Experimentally, ZnBr2 (I41/acd) has a = 11.434, c = 21.8 Å. Calculations on ZnBr2 (I41/acd) with HSE06+D3 yield an a-axis length of 11.207 Å and a lattice parameter c of 21.715 Å.